DFT results

r2SCAN meta-GGA predicts that rhombohedral YCo3 in R-3m, No. 166 has a net magnetization of 0.96 μB/atom. When it is measured, the saturation moment per atom is 0.38 μB (crystalline, average Co moment).
DFT (PBEsol) gives NiCo2O4 in Fd-3m a net magnetization of 0.29 μB/atom. As measured, it has a saturation moment per atom of 0.214 μB (spinel).
DFT (PBE) gives an ultrathin sheet of MnTiCl6 (+2.4% equibiaxial in-plane strain) a net magnetization of 0.62 μB/atom.
WC gives Cr3Hf2ZrN6 in Amm2 (at 12 GPa) a net magnetization of 0.63 μB/atom.